Computed values

| Compound | System | Method | Remark | Result |
|---|---|---|---|---|
| Al-doped, O-deficient anatase TiO<sub>2</sub> (2 Al_Ti + 1 V_O in 8 f.u.) | lowest arrangement found, (001) film at -2% biaxial strain, space group P1, the ideal anatase cell's axes a ≤ b | DFT (LDA) | not checked against measurements; the anatase cell is partly reconstructed; functionals give different forms of the anatase cell; an anion lies between two sites, so this means little; includes local shifts around the defects | average polar displacement of Ti along a 0.006 Å; site-averaged Ti polar displacement δ<sub>b</sub> 0.038 Å; average polar displacement of Ti along c 0.069 Å; ionic polarization calculated from formal charges 18.5 μC/cm2 |
| perovskite SrTiO<sub>3</sub> with 4 Sr replaced by Ca in a supercell of 8 formula units | one quasi-random cell, (001) film at 0% biaxial strain, space group Pm, pseudocubic axes a ≤ b | DFT-PBEsol | not checked against measurements; the perovskite cell's tilts and polarity may come from its cation order; for one orientation of the dopants; omits the quantum motion that keeps real SrTiO3 non-polar; includes local shifts around the defects | average polar displacement of Ti along a 0.131 Å; site-averaged Ti polar displacement δ<sub>b</sub> 0.055 Å; average polar displacement of Ti along c 0.000 Å |
| perovskite CaTiO<sub>3</sub> with 2 Ti replaced by Zr in a supercell of 8 formula units | one quasi-random cell, stress-free, space group P1, pseudocubic axes a ≤ b ≤ c | DFT-PBEsol | not checked against measurements; functionals give different space groups; includes local shifts around the defects | average polar displacement of Ti along a 0.016 Å; site-averaged Ti polar displacement δ<sub>b</sub> 0.000 Å; average polar displacement of Ti along c 0.010 Å |
| BaTiO<sub>3</sub> (perovskite, 8 f.u.) with Y-for-Ti substitution (×2) and O vacancy (×1) | lowest arrangement found, stress-free, space group P1, pseudocubic axes a ≤ b ≤ c | DFT-PBEsol | not checked against measurements; includes local shifts around the defects | average polar displacement of Ti along a 0.124 Å; site-averaged Ti polar displacement δ<sub>b</sub> 0.124 Å; average polar displacement of Ti along c 0.059 Å; ionic polarization calculated from formal charges 18.7 μC/cm2 |
| TiO<sub>2</sub> (anatase, 8 f.u. cell, 3 Sn in place of Ti) | one quasi-random cell, stress-free, space group P2, the ideal anatase cell's axes a ≤ b | DFT (LDA) | not checked against measurements; includes local shifts around the defects | average polar displacement of Ti along a 0.002 Å; site-averaged Ti polar displacement δ<sub>b</sub> 0.002 Å; average polar displacement of Ti along c 0.000 Å; ionic polarization calculated from formal charges 0.1 μC/cm2 |
| perovskite SrTiO<sub>3</sub>/CaTiO<sub>3</sub> (111) superlattice | 3 and 1 cation planes in turn, stress-free, space group R3, pseudocubic axes a ≤ b ≤ c | DFT-PBEsol | not checked against measurements; functionals disagree on how polar it is; omits the quantum motion that keeps real SrTiO3 non-polar | average polar displacement of Ti along a 0.069 Å; site-averaged Ti polar displacement δ<sub>b</sub> 0.070 Å; average polar displacement of Ti along c 0.069 Å |
| (Ga, Cl) co-doped rutile TiO<sub>2</sub> with 1 Ga replacing Ti and 1 Cl replacing O in 8 formula units | lowest arrangement found, stress-free, space group Cm, the ideal rutile cell's axes a ≤ b | DFT (LDA) | not checked against measurements; undoped rutile TiO2 comes out much too soft; includes local shifts around the defects | average polar displacement of Ti along a 0.064 Å; site-averaged Ti polar displacement δ<sub>b</sub> 0.064 Å; average polar displacement of Ti along c 0.059 Å |
| anatase-type TiO<sub>2</sub> doped with 1 Ti-site Y and 1 O-site Cl per 8 formula units | lowest arrangement found, stress-free, space group P1, the ideal anatase cell's axes a ≤ b | DFT-PBEsol | not checked against measurements; functionals give different space groups; includes local shifts around the defects | average polar displacement of Ti along a 0.052 Å; site-averaged Ti polar displacement δ<sub>b</sub> 0.015 Å; average polar displacement of Ti along c 0.013 Å |
| rutile TiO<sub>2</sub> | (101) film at +1% biaxial strain, space group P1, the ideal rutile cell's axes | DFT-PBEsol | not checked against measurements; its symmetry isn't settled; undoped rutile TiO2 comes out much too soft | average polar displacement of Ti along a 0.000 Å; site-averaged Ti polar displacement δ<sub>b</sub> 0.000 Å; average polar displacement of Ti along c 0.000 Å; ionic polarization calculated from formal charges 0.1 μC/cm2 |
| anatase polymorph of TiO<sub>2</sub> with 1 Ga and 1 P incorporated substitutionally at Ti sites for every 8 formula units | lowest arrangement found, stress-free, space group P1, the ideal anatase cell's axes a ≤ b | DFT-PBEsol | not checked against measurements; includes local shifts around the defects | average polar displacement of Ti along a 0.017 Å; site-averaged Ti polar displacement δ<sub>b</sub> 0.020 Å; average polar displacement of Ti along c 0.018 Å |
| TiO<sub>2</sub> in the rutile structure with Zn on 1 of the Ti sites and 1 O site left vacant in 8 formula units | lowest arrangement found, stress-free, space group Cm, the ideal rutile cell's axes a ≤ b | DFT (LDA) | not checked against measurements; undoped rutile TiO2 comes out much too soft; includes local shifts around the defects | average polar displacement of Ti along a 0.004 Å; site-averaged Ti polar displacement δ<sub>b</sub> 0.004 Å; average polar displacement of Ti along c 0.101 Å |
| CaTiO<sub>3</sub> (perovskite, 8 f.u.) with Ga-for-Ti substitution (×2) and O vacancy (×1) | lowest arrangement found, stress-free, space group Pm, pseudocubic axes a ≤ b ≤ c | r²SCAN+rVV10 | not checked against measurements; includes local shifts around the defects | average polar displacement of Ti along a 0.030 Å; site-averaged Ti polar displacement δ<sub>b</sub> 0.009 Å; average polar displacement of Ti along c 0.000 Å |
| rutile TiO2 with 1 Sc for Ti and 1 Ta for Ti in 8 formula units | lowest arrangement found, stress-free, space group Cm, the ideal rutile cell's axes a ≤ b | DFT (LDA) | not checked against measurements; functionals give different space groups; undoped rutile TiO2 comes out much too soft; includes local shifts around the defects | average polar displacement of Ti along a 0.011 Å; site-averaged Ti polar displacement δ<sub>b</sub> 0.011 Å; average polar displacement of Ti along c 0.013 Å |
| (Al, F) co-doped rutile TiO<sub>2</sub> with 1 Al replacing Ti and 1 F replacing O in 8 formula units | lowest arrangement found, (101) film clamped to the lattice of MoO2, space group P1, the ideal rutile cell's axes | DFT-PBEsol | not checked against measurements; functionals disagree on how polar it is; for one orientation of the dopants; undoped rutile TiO2 comes out much too soft; includes local shifts around the defects | average polar displacement of Ti along a 0.022 Å; site-averaged Ti polar displacement δ<sub>b</sub> 0.081 Å; average polar displacement of Ti along c 0.056 Å |
| perovskite SrTiO<sub>3</sub> with 1 Sr replaced by Ba in a supercell of 4 formula units | (001) film clamped to the lattice of SrMoO3, space group Pmm2, pseudocubic axes a ≤ b | DFT-PBEsol | not checked against measurements; for one orientation of the dopants; its symmetry isn't settled; omits the quantum motion that keeps real SrTiO3 non-polar; includes local shifts around the defects | average polar displacement of Ti along a 0.099 Å; site-averaged Ti polar displacement δ<sub>b</sub> 0.099 Å; average polar displacement of Ti along c 0.000 Å |
| TiO<sub>2</sub>:Sn (rutile, 1 Sn_Ti in 8 f.u.) | (101) film clamped to the lattice of MoO2, space group P1, the ideal rutile cell's axes | r²SCAN+rVV10 | not checked against measurements; for one orientation of the dopants; undoped rutile TiO2 comes out much too soft; includes local shifts around the defects | average polar displacement of Ti along a 0.024 Å; site-averaged Ti polar displacement δ<sub>b</sub> 0.029 Å; average polar displacement of Ti along c 0.005 Å |